Calculated properties

At the HSE06 level, Zr3Fe2Rh (P4/mmm) shows a DOS near EF (about ±0.4 eV) of 0.505 states/eV per atom, a degree of spin polarisation around EF of -4.23 % and a maximum local spin moment of 2.568 Bohr magnetons.
According to LDA, a neutral Np vacancy defect in NpAl2 (No. 227) (in the neptunium-rich limit, using a cell of 24 atoms) has an energy of formation of 1.0 eV.
At the PET-OMat-S (machine-learned potential) level, substitutional Pt on the Au site (next to 6 Au and 6 Cu) in Au7Cu2 (No. 162) (substituted fraction x = 1/21) shows a substitution energy E_sub of -0.1 eV.
According to HSE06, a (10-10) slab of Sc4Au3Ge (No. 166) (5.5 Å slab) has a DOS near EF (about ±0.2 eV) of 0.437 states/eV per atom.
At the r²SCAN+SOC level, a (100) slab of AuCu5 (No. 65) (9.2 Å slab) shows an E_surf of 1.6 J/m2.
At the r2SCAN level, a (10-11) slab of mu-Ta6Fe7 (8.2 Å slab) shows an E_surf of 3.0 J/m2.
According to PBEsol, Ba5SrSO5 (No. 8) has an electron band mass of 0.56 mₑ.
At the AM05 level, substitutional Ge on the In site (next to 3 As and 1 P) in In2Al4P3As3 (No. 156) (substituted fraction x = 1/8) (remark: doubtful: the moment doesn't fit the electron count, so bands are partly filled on this k-mesh) shows a total magnetic moment per cell of 0.554 Bohr magnetons and a maximum local spin moment of 0.074 Bohr magnetons.
According to r²SCAN+rVV10, Sc8Fe2In3Ga3 (No. 139) (remark: doubtful: the cells may be in different spin or electronic states, so their differences needn't come from the stated change) has a mixing energy relative to Sc4FeGa3 and Sc4FeIn3 in the P4/mmm structure of 46.66 meV atom⁻¹.
According to r²SCAN+rVV10, a freestanding sheet of Co3NiO8 (No. 166) (2L) has a DOS near EF (about ±0.2 eV) of 0.500 states/eV per atom, a degree of spin polarisation around EF of -98.57 % and a maximum local spin moment of 0.741 Bohr magnetons.
At the HSE06 level, a (110) slab of inverse Heusler Mn2CoSb (8.3 Å slab) shows a DOS near EF (about ±0.2 eV) of 0.238 states/eV per atom, a degree of spin polarisation around EF of -4.21 % and a maximum local spin moment of 4.055 Bohr magnetons.
According to HSE06, substitutional Ta on the Nb site in NbVInC (No. 164) (substituted fraction x = 1/8) has a DOS near EF (about ±0.4 eV) of 0.404 states/eV per atom.